1. monoclinic hafnium dioxide (P2₁/c, monoclinic), substitutional Pd on the Hf site (Pd_Hf), spin magnetic moments of 1 and 0 μB in charge states -1 and -2, respectively, metastable in charge state -1: HISS (remark: a lower electronic state was found; the carrier changes its orbital on the way; such barriers missed their lab check, and real ones can be far lower) Marcus capture barrier (electron capture at charge -1) 1.24 eV
2. an isolated pair of neutral Ni and W atoms, lowest electronic state found, head-on collision, by centre-of-mass energy: scalar-relativistic Hartree-Fock (remark: not checked against measurements) distance of closest approach (at 300 eV) 0.853 Å, distance of closest approach (at 1000 eV) 0.646 Å, distance of closest approach (at 3000 eV) 0.4713 Å
3. beta-gallia (C2/m, monoclinic), complex formed by substitutional N on the O site and a H interstitial (N_O–Hᵢ), defect charge 0, O site with coordination number 3, local symmetry Cs: PBEsol at r2SCAN's lattice distance H···O (to the nearest acceptor that the defect's H faces) 1.647 Å, bond length N-H (at the defect) 1.048 Å
4. H-covered Ge(001)-2×1, with its top layer of Si, band of the bend of SiH bonded to two Ge (the higher in wavenumber of 2 such; one mode per cell) at the reacting site after the step H* + H* → H2(g) (with both atoms from the first of two neighbouring top atoms that aren't dimerised (SiH-H and SiH-H); each site atom also has an outer H), cell covering 2.6 square nanometres: PBEsol (remark: not checked against measurements; the product may have lower forms; rough, from few k-points) infrared intensity (per cell, summed over both in-plane directions) 1000 km/mol
5. CH₂FCH + H⁻ channel of DEA to gaseous CH₂FCH₂, parent molecule: 2-fluoroethyl radical: ωB97M-V//ωB97X-D3(BJ) (remark: not checked against measurements; a ground state's spin is unsure) thermochemical threshold energy at 0 K 3.88 eV
6. InP (F-43m) with 6.25% of the In atoms replaced by Ge (1.2×10²¹ cm⁻³), periodically repeated neutral impurity, at the pure host's r2SCAN+rVV10 lattice constants, SOC not included: HSE06 on r2SCAN geometries (remark: not checked against measurements; its carriers are neither clearly free nor bound; the conduction band edge is ill-defined) shift on doping of the lowest level into which the conduction band edge splits (majority spin) -0.404 eV, spectral weight of the lowest level into which the conduction band edge splits (majority spin) 79 %, shift on doping of the second-lowest level into which the conduction band edge splits (majority spin) 0.872 eV, spectral weight of the second-lowest level into which the conduction band edge splits (majority spin) 19 %
7. molecular N₂ trapped interstitially in an amorphous In/Ga/Zn oxide, In:Ga:Zn = 2:1:3, EF at the CBM, relative to N₂ gas: HSE06 (relaxed in HSE06) (remark: a learned potential made the glass; not checked against measurements; without dispersion) standard deviation over sites beside voids of the formation energy (charge 0) 0.57 eV
8. gas-phase reaction [Zr(NHMe)4]2 → 2 Zr(NHMe)4: ωB97M-V//PBE0-D3(BJ) (remark: not checked against measurements) dissociation enthalpy at 298 K 168.6 kJ/mol, Gibbs energy of reaction at 298 K and 1 bar 90 kJ/mol, Gibbs energy of reaction at 500 K and 1 bar 39 kJ/mol, Gibbs energy of reaction at 700 K and 1 bar -10 kJ/mol
9. low-density non-crystalline InGaZnO₄ (mass density 5.24 g/cm³), Ga atom (bonded to 4 O; 3.75 Å from the defect) at interstitial H (charge -1; as H on metal; nearest metals In at 1.9 Å, In at 2.1 Å, Ga at 3.1 Å, Ga at 3.1 Å and Zn at 3.4 Å): LAK on r2SCAN geometries (remark: such values missed their lab check; a learned potential made the glass; usually not the lowest form at this charge) quadrupole coupling C_Q of ⁷¹Ga -8.9 MHz
10. pristine Pt(111), one impact of a neutral 4 eV Xe atom, 45° off-normal incidence, aimed along a line 1.84 Å from one top-layer Pt atom and 1.91 Å from another, substrate temperature 0 K: r2SCAN molecular dynamics (remark: not checked against measurements; one trajectory, not a mean) number of the slab's bonds left broken 0.00
11. CH₃NCNCH₂* → CH₃NCN* + CH₂* on Si-terminated CoSi₂(111): harmonic transition-state theory on RPBE//rev-vdW-DF2 log10 of the forward rate constant in s⁻¹ (200 °C) 2.5, log10 of the forward rate constant in s⁻¹ (300 °C) 4.4, log10 of the forward rate constant in s⁻¹ (400 °C) 5.7, log10 of the backward rate constant in s⁻¹ (300 °C, per site at unit coverages) 2.2
12. amorphous Al2O3 with 7.2 OH per nm², reaction O-[C3H9Si]* + MoCl5 → O-MoCl4* + [C3H9Si]Cl at a full inhibitor layer of (dimethylamino)trimethylsilane (bound by SiMe3(NMe2) + H* → SiC3H9* + C2H7N; 2.7 per nm²), 1.11 nm² cell, gas at 10 Pa: transition-state theory on optB88-vdW//r2SCAN+rVV10 (remark: not checked against measurements; one patch of a glass that a learned potential made; the slab has a lower form; with estimated vibrations) log10 of the rate constant of the reaction from the adsorbed state in s⁻¹ (400 °C) 0.1